Simulation summary

We ran r²SCAN on LaMnPd6 (Fm-3m, cubic) and found that its density is 10.32 g/cm³, its energy above competing phases is 33 meV/atom, its cohesive energy is 4.53 eV/atom and its states at Fermi level is 0.39 per eV per atom.